Calculated properties

At the DFT-HSE06 level, a chemically disordered alloy of Si0.373Ge0.627 in Fd-3m shows an energy separation between the VBM and the lowest conduction band at the L point of 1.26 eV. At the r²SCAN+rVV10 with HSE06 band edges level, the point defect Sr_In in zinc-blende indium phosphide in F-43m (growth conditions most conducive to defect formation) shows a formation energy for E_F in the middle of the band gap of 2.33 eV. According to r²SCAN+rVV10 with HSE06 band edges, the point defect Vac_Cd in orthorhombic ordered Hg0.5Cd0.5S in Pna21 (growth conditions most conducive to defect formation) has a formation energy at the VBM for charge state -2 of 3.28 eV. At the r²SCAN with HSE06 band edges level, the point defect F_i in polar orthorhombic zirconia (growth conditions most conducive to defect formation) shows a formation energy at the VBM for charge state +2 of -0.28 eV, a formation energy at the VBM for charge state 0 of 2.51 eV and a formation energy at the VBM for charge state -1 of 3.87 eV. According to r²SCAN+rVV10, the (001) surface plane of monoclinic C12H8Cl2N4Ni in P21/c (N-terminated, with C beneath, from the bulk band edges) has an electron affinity (EA) of 4.86 eV. At the r²SCAN with HSE06 band edges level, the point defect Al_Zr in tetragonal Zr3GeO8 in I-42m (Wyckoff position 4d (0, 0.5, 0.25)) (remark: further charges may be stable) shows a no. of unpaired electrons for defect charge +2 of 1 and a no. of unpaired electrons for defect charge -1 of 0.00. According to r²SCAN+rVV10 with HSE06 band edges, the point defect Li_Hg in monoclinic Mg2HgSe3 in Cc (remark: further charges may be stable) has a ZPL position for electron capture by a center of charge 0 of 1.68 eV, a relaxation energy for electron capture in charge state 0 of 0.50 eV, an average phonon energy for electron capture in charge state 0 of 24 meV, a Huang–Rhys factor S (lower bound, electron capture, q = 0) of 20.9, a classical CC-diagram barrier to nonradiative electron trapping by a defect of charge 0 of 0.71 eV and a PL peak position for radiative electron capture by the 0 charge state of 1.19 eV. According to DFT-r2SCAN, the (010) surface plane of orthorhombic MnFeGe in Pmmn (MnFeGe-terminated, with MnFeGe beneath) has an outward relaxation of surface Mn atoms relative to the slab center of -0.11 angstrom, an outward relaxation of surface Fe atoms relative to the slab center of -0.09 angstrom and an outward relaxation of surface Ge atoms relative to the slab center of 0.18 angstrom. At the r²SCAN+rVV10 level, the (10-1) surface of kermesite (Sb2OS2) in P-1 (ending in S over S and 2 Sb) shows an E_cleav of 25.7 meV/Å² and a direction-averaged surface stress (tensile positive) of -0.1 N/m. According to r²SCAN+U, orthorhombic YTi2O5 in Pmmn has a spontaneous magnetization of 0.11 T and a spin polarization ratio at the Fermi level of 100 %. According to DFT-HSE06, Sb vacancy in α-AgSbS2 in C2/c has an E(−1/−3) - E_VBM of 1.33 eV and an E_CBM - E(−1/−3) of 0.79 eV. At the DFT-r2SCAN level, the (100) surface plane of MgCu2-type ScAl2 (terminated by a half-occupied layer of Sc, with 2 Al beneath) shows an outward relaxation of surface Sc atoms relative to the slab center of -0.19 angstrom.